Calculated properties

[LAK on r2SCAN geometries] amorphous InGaZnO₄ with a low mass density of 5.24 g cm⁻³, O atom (bonded to 2 In and 1 Zn; 3.63 Å from the defect) at interstitial H (charge +1; as a hydroxyl; nearest metals In at 2.6 Å, Zn at 2.7 Å, Zn at 2.7 Å, Zn at 2.7 Å and Ga at 3.3 Å) (remark: such values missed their lab check; a learned potential made the glass): NQCC C_Q for ¹⁷O = 4.89 MHz
[rev-vdW-DF2] clean copper (111) surface, ordered monolayer of the carboxylic acid C19H38O2 (R-COOH → RCOO* + ½ H2, R = octadecyl), 3.64 molecules per nm², 1 per cell: number of gauche defects in the chains = 0 per cell, average number of molecule–surface bonds = 2 per molecule, average O–Cu bond length (molecule–surface) = 2.00 Å
[r2SCAN meta-GGA] D022 Al3Ti(112) roughened by 0.5 monolayer of its own atoms on random lattice sites, mean of 2 samples, 110 Å² surface cell (remark: not checked against measurements): fraction of reflected electrons with conserved in-plane wavevector = 0.34, fraction of electrons reflected into a different band = 0.37
[rev-vdW-DF2//r2SCAN+rVV10] non-crystalline SiO₂ with 4.1 surface OH groups per square nanometer, reaction Mo(CO)6 → Mo(CO)5* + CO at a full inhibitor layer of benzotriazole (bound by benzotriazole + OH* → C6H4N3* + H2O; 2.1 per nm²), less one molecule per cell,, 1.45 nm² cell (remark: not checked against measurements; one patch of a glass that a learned potential made; the reference layer relaxed to a lower form; the slab has a lower form): transition-state energy relative to the separated reactants = 0.83 eV, E_a from the adsorbed state = 1.32 eV, change in transition-state energy on inhibition, inhibited minus uninhibited, most favourable site on each surface = 0.31 eV, ΔE_rxn (separated reactants → adsorbed products) = 0.26 eV, overall energy change of reaction from isolated reactants to isolated products = 0.52 eV
[RPBE//rev-vdW-DF2] surface reaction cyclo[C(CH₂CH₃)(SiI₃)CHCHCHCH]* → cyclo[C(CH₂CH₃)(SiI₂)CHCHCHCH]* + I* over the Si-terminated (111) plane of CoSi₂ (remark: not checked against measurements): reaction energy relative to isolated adsorbed species, without coadsorbate interactions = -0.47 eV
[DFT (PBEsol)] uncharged 180° domain wall in an NbOI2-type monolayer of NbOI2, at +4% strain along the metal-oxygen chain axis with the other axis held, started between two pairs of chains, two walls per 2 cells (remark: not checked against measurements; the wall may be at a saddle, and functionals differ widely): σ_DW (negative if stripe domains are more stable) = 0.60 meV/Å, ratio of the peak polar displacement between domain walls to that of the monodomain layer = 0.99
[harmonic transition-state theory on rev-vdW-DF2] surface reaction W(CH₃)Cl₅* + H* ⟶ WCl₅* + CH₄* on the W(110) slab (remark: this method missed its lab check on barriers; the path may rise further; the barrier may be far too high, as the path may not begin at the reactant's lowest pose; only an estimate, as no saddle converged): log10 of the forward rate coefficient in s⁻¹ per surface site at 200 °C, for unit coverages of the reactants = 8.9, log10 of the forward rate coefficient in s⁻¹ per surface site at 300 °C, for unit coverages of the reactants = 9.7, log10 of the forward rate coefficient in s⁻¹ per surface site at 400 °C, for unit coverages of the reactants = 10.2, log10 of the backward rate constant in site⁻¹ s⁻¹ at 300 °C and unit coverages = -14.0
[B3LYP-D4/C-PCM with 12 explicit outer waters] [CrF₂(OH)(H₂O)₃] in water, octahedral, quartet: mean Cr–F bond distance = 1.917 Å, average Cr–O distance to the hydroxo ligands = 1.939 Å, average Cr–OH₂ bond length = 2.036 Å, number of H-bonds donated to outer-shell waters = 6, hydrogen-bond number N_HB (donor: outer waters, acceptor: solute) = 6
[PBEsol on r2SCAN+rVV10 geometries] a free-standing (011) film of 6 cation layers cut from polar orthorhombic (Pca21) HfO2, polar axis c, with 1 × (OH⁻ added on the positive face and H⁺ added on the negative face) per 37 Å² cell (remark: not checked against measurements): specific surface energy (mean of both faces, relative to the crystal and free H2O at 0 K) = 1.15 J m-2, total energy referenced to the bulk monoclinic (P21/c) crystal and isolated H₂O molecules at T = 0 K = 504.5 meV per cation, bulk energy of the parent phase with respect to monoclinic P21/c bulk = 60.0 meV per cation, H₂O uptake energy of the bare film, normalised to the number of charge pairs placed on its faces (negative if favourable) = -3.194 eV
[ωB97X-D3(BJ)] gaseous Si(nPr)⁻, triplet, anion of: propylsilicon: Hirshfeld partial charge on silicon = -0.59 e, Hirshfeld charge on the propyl ligand = -0.41 e, Hirshfeld spin population ρ_spin(Si) = 1.72, Hirshfeld spin population on the propyl ligand = 0.29
[HSE06 hybrid DFT] nitrogen-on-oxygen substitutional defect in amorphous indium-gallium-zinc oxide (In:Ga:Zn molar ratio of 2:1:2), at an O site originally bonded to Zn at 1.98 Å, In at 2.08 Å, In at 2.09 Å, Fermi level at the conduction band minimum, against ½N2 and ½O2 (remark: a learned potential made the glass; not checked against measurements, and a related check on crystals missed; one site in one model): E^f (q = +1) = 5.39 eV, E^f (q = -1) = 3.97 eV
[transition-state theory on optB88-vdW//r2SCAN+rVV10] hydroxylated monoclinic ZrO2(-111), with 4.5 bridging OH per nm², reaction O-H* + RuO4 → O-RuO3(OH)*, 1.33 nm² cell, gas at 10 Pa (remark: r2SCAN+rVV10 missed its lab check on sticking probabilities; includes a rearrangement of the surface; other bonds change too; the product can fall back, so it assumes a further step that takes 1 s): log10 of the net turnover frequency in s⁻¹ at 150 °C, neglecting competing reactions = -1.8, log10 of the net turnover frequency in s⁻¹ at 250 °C, neglecting competing reactions = -3.5, log10 of the net turnover frequency in s⁻¹ at 350 °C, neglecting competing reactions = -5.0, log10 of the net turnover frequency in s⁻¹ at 450 °C, neglecting competing reactions = -6.1
[LAK on r2SCAN geometries] a-InGaO (In:Ga = 1:2), O atom (bonded to 3 Ga at 1.86 to 1.95 Å), defect-free, quenched sample 1 (remark: such values missed their lab check; a learned potential made the glass): NQCC C_Q for ¹⁷O = 4.10 MHz
[ωB97X-D3(BJ)] gaseous Ta(NtBu)(NH2)2⁻, singlet, anion of: diamido(tert-butylimido)tantalum: zero-point energy correction = 4.721 eV
[ωB97M-V//ωB97X-D3(BJ)] gas-phase dissociation BHMe⁻ → BMe + H⁻ (remark: not checked against measurements): ΔE_diss(0 K) = 2.33 eV
[r2SCAN-D4//ωB97X-D3(BJ)] gaseous Nb(NtBu)F, name: (tert-butylimido)fluoroniobium (remark: not checked against measurements; a ground state's spin is unsure): electron affinity E(optimized neutral) − E(optimized anion) = 1.19 eV, anion VDE = 1.52 eV
[HSE06 on r2SCAN geometries] In-Ga-Zn oxide (amorphous, 1:3:6 metal atomic ratio), Ga atom (with a share of the trapped electrons; neighbours O at 1.87, 1.92 and 1.92 Å; nearest metal Zn at 2.56 Å; 1.68 Å from the defect) at an O vacancy (charge 0; the missing O was bonded to 1 In, 1 Ga and 2 Zn; nearest metals Ga at 1.7 Å, Zn at 1.7 Å, Zn at 1.9 Å, In at 2.8 Å and Ga at 3.5 Å) (remark: such values missed their lab check; a learned potential made the glass; the sign means little, as η is near 1): quadrupole interaction constant C_Q of the ⁷¹Ga nucleus = 19.0 MHz, electric field gradient asymmetry parameter = 1
[HSE06 hybrid DFT] Si, substitutional tin neighboring substitutional zinc, charge -1, spin 1/2, about C3v symmetry, nucleus: Si with 4 Si at 2.35 to 2.36 Å, 3.91 Å from the atom with the most spin, mean of 3 alike (remark: the isotropic part lacks core polarization): ²⁹Si isotropic hf coupling (A_xx + A_yy + A_zz)/3 = -15.4 MHz, anisotropic ²⁹Si hyperfine constant b (A∥ = a + 2b) = -3.72 MHz
[HSE06 on r2SCAN geometries] heavily carbon-doped GaAs (F-43m, 1.4×10²¹ dopant atoms/cm³ on 6.25% of the gallium sites), periodic array of neutral dopants, at the undoped r2SCAN lattice, no spin-orbit coupling (remark: not checked against measurements; its carriers are neither clearly free nor bound): undoped-host L-valley offset E_L − E_c = 0.414 eV
[HSE06 hybrid DFT] β-YAl₃, r2SCAN structure: v_F (Fermi-surface average) = 7.28 ×10⁵ m/s
[PBE0-D3(BJ)] gaseous P(OEt)3: d_min(P-O), central atom to ligand = 1.609 Å, d_max(P-O), center to ligand = 1.642 Å, q(P) of the central atom, IAO = 1.24 e, Bader partial charge on the P centre = 2.30 e
[LAK + Boltzmann transport with a constant mean free path] CuSe₂ [Pa3̄, #205], r2SCAN structure (remark: the same calculation in r2SCAN missed its lab check): Hall carrier concentration n_H at 295 K (from the magnitude of the mean R_H) = 2.99 ×10²² cm⁻³, Hall-effect mobility at 295 K per nm of carrier mean free path = 1.36 cm² V⁻¹ s⁻¹
[BEEF-vdW on rescaled rev-vdW-DF2 geometries] (112) slab of tetragonal WSi₂ with one Hf atom substituted at the W site 5.1 Å below its Si-terminated surface (remark: the same calculation in rev-vdW-DF2 missed its lab check on pure metals): energy to replace one tungsten atom with hafnium using the elemental solids as reservoirs = 0.40 eV
[r2SCAN meta-GGA] Σ9 (221)[1-10] symmetric tilt grain boundary in diamond-cubic C: minimum C-C distance = 1.49 Å